## yttrium zirconium nitride (YZr₂N₃) (space group I4/mmm, no. 139), dilute Cr dopant
r²SCAN results
heat of solution of Cr: 0.41 eV
heat of solution of Cr at saturation: 0.66 eV
change of volume by one atom of Cr: -10.3 Å³

## Cu₂CdGeSe₃S (space group Cm, no. 8)
derived from HSE06, and from the study of doping limits (r2SCAN+rVV10, against HSE06's band edges) results
span between the two doping limits: 0.63 eV

## Sn2O3 (space group P21/c)
optB86b-vdW results
net magnetic moment: 0.00 μB per atom

## zinc beryllium selenide (ZnBeSe₂) (space group I4̄2d, no. 122)
the study of doping limits (r2SCAN, against HSE06's band edges) results
n-type doping limit below the conduction-band bottom: 0.86 eV
p-type doping limit above the valence-band top: -0.51 eV
higher doping limit: 0.86 eV

## chalcopyrite MgSnSb₂
HSE results
volume: 34.6 Å³ per atom

## AlB2-type BaGa₂, (0001) surface plane
r²SCAN results
work function: 1.38 eV

## Fe2TiSi (space group Fm-3m)
r²SCAN results
net magnetic moment: 0.00 μB per atom

## hafnium zirconium titanium arsenide (HfZrTi₂As₂) (space group I4mm, no. 107)
r²SCAN results
shear modulus: 78 GPa
Young's modulus: 198 GPa

## CdIn₂GeN₄ (space group Pmn2₁, no. 31)
derived from HSE06, and from the study of doping limits (r2SCAN, against HSE06's band edges) results
span between the two doping limits: 0.87 eV

## Mg₄TeSe₂S (space group Pmn2₁, no. 31)
HSE results
computed band gap: 3.62 eV

## TaNb4Ga3 (space group I4/mcm)
r²SCAN results
volume: 16.8 Å³ per atom

## diaspore (aluminum oxyhydroxide)
r2SCAN+rVV10 results
density: 3.41 g/cm³
energy above competing phases: -22 meV/atom
cohesive energy: 5.49 eV/atom
measured: density 3.377 g/cm³ (diaspore, 298 K, X-ray cell volume)

## zirconium nitride (Zr₂N) (space group P3̄m1, no. 164), (0001) surface plane
the study of adsorption in HSE06+D4 (starting from r2SCAN's structures) results
adsorption energy of H by HSE06+D4: -1.54 eV
adsorption energy of Cl by HSE06+D4: -3.14 eV
adsorption energy of H less that of Cl by HSE06+D4: 1.60 eV

## chromium niobium oxide (Cr₂NbO₆) (space group P4₂/mnm, no. 136)
r²SCAN results
elongation of the equilibrium shape: 1.4
flatness of the equilibrium shape: 1
mean surface energy of the equilibrium shape: 1.17 J/m²
formation energy of a 5 nm particle: -2.424 eV per atom
sphericity of the equilibrium shape: 0.92
share of the equilibrium shape on {001}: 0.0 %

## NiMn2S4 (space group Fd-3m)
r²SCAN results
density: 4.16 g/cm³
energy above competing phases: 4 meV/atom
cohesive energy: 4.08 eV/atom
states at Fermi level: 0.37 per eV per atom

## scheelite-type strontium tungstate, neutral O-site vacancy
r²SCAN results
change of the net moment by a vacancy: 0.00 μB

## Li2IrAl (space group F-43m)
GGA-PBEsol results
density: 7.44 g/cm³
energy above competing phases: 44 meV/atom
states at Fermi level: 0.28 per eV per atom

## CsBr₂F (space group P4/mmm, no. 123), (110) surface plane
band alignment in G0W0 (on r2SCAN's bands) results
ionisation energy by G0W0: 7.79 eV
electron affinity by G0W0: 3.14 eV

## magnesium gold oxide (MgAu₂O₄) (space group I4₁/amd, no. 141)
r2SCAN+U+rVV10 results
density: 8.13 g/cm³
energy above competing phases: 95 meV/atom

## Ti5SiSb2 (space group I4/mcm), (100) surface
RPBE results
adsorption energy of H by RPBE: -1.019 eV

## SrCu₄In₂ intermetallic (space group I4/mcm, no. 140)
r²SCAN results
computed band gap: 0.00 eV

## zirconium oxide (Zr₃₆O) (space group P3̄m1, no. 164), without spin polarization
r²SCAN results
density: 6.45 g/cm³
cohesive energy: 5.76 eV/atom
states at Fermi level: 0.726 per eV per atom

## SmHfF7 (space group P21)
r2SCAN+rVV10 results
flatness of the equilibrium shape: 1.597
share of the equilibrium shape on its main form of face: 46 %

## SmBi2O4Br (space group P4/mmm)
HSE results
remark: 4f levels left out
computed band gap: 2.19 eV